Simulation summary

1. SbAs [R3m], (11-20) surface, 14.2 Å film: DFT (LDA) CBM depth below vacuum 4.63 eV
2. rhombohedral ordered In0.5Ga0.5Se [R3m], freestanding sheet, 3-layer slab: r2SCAN+D3(BJ) (remark: doubtful) CBM depth below vacuum 4.88 eV
3. Mg2SnS3 [P-3m1], (10-10) surface, 13.1 Å film: optB86b-vdW CBM depth below vacuum 3.43 eV
4. tetragonal KInTe2 [I4/mcm], (101) surface, slab thickness = 8.5 Å: DFT-PBE CBM depth below vacuum 3.40 eV
5. rock-salt YbS, (001) surface, slab thickness = 17.0 Å: SCAN (remark: 4f levels left out) CBM depth below vacuum 3.03 eV
6. orthorhombic SnSi2 [Imm2], (010) surface, 18.6 Å thick hydrogen-passivated film: DFT-PBE CBM depth below vacuum 3.95 eV
7. Zn3SO2 [Cmc21], (110) surface, 10.2 Å film: HSE06@PBE CBM depth below vacuum 4.36 eV
8. tetragonal BaZrO3 [I4/mcm], (100) surface, slab thickness = 9.0 Å: DFT-r2SCAN CBM depth below vacuum 2.03 eV
9. rock-salt PbSe, (001) surface, slab thickness = 12.5 Å: DFT-r2SCAN CBM depth below vacuum 3.25 eV; vs measured: PbSe (Fm-3m): electron affinity = 4.2 eV
10. cuprite Cu2O, (111) surface, slab thickness = 7.3 Å: DFT-PBEsol CBM depth below vacuum 4.31 eV; vs measured: Cu2O (Pn-3m): electron affinity = 3.1 eV (approximate value)
11. zinc-blende Si0.5Sn0.5, (110) surface, 10.7 Å thick hydrogen-passivated film: DFT-PBEsol CBM depth below vacuum 3.63 eV
12. trigonal TiAsCl [P3m1], freestanding sheet, 1-layer-thick film: HSEsol (remark: doubtful) CBM depth below vacuum 4.14 eV
13. trigonal CaMg2Sb2 [P-3m1], (0001) surface, slab thickness = 7.6 Å: HSE06@PBE CBM depth below vacuum 2.14 eV
14. Mg4ZnO5 [C2/m], (100) surface, 4.3 Å film: DFT (LDA) CBM depth below vacuum 4.32 eV
15. t-ZrO2, (100) surface, slab thickness = 12.7 Å: revTPSS CBM depth below vacuum 2.08 eV; vs measured: ZrO2 (phase not stated): electron affinity = 2.5 eV
16. ScGe2SbSe5 [P3m1], sheet, 1 layer: optB88-vdW (remark: doubtful) CBM depth below vacuum 5.51 eV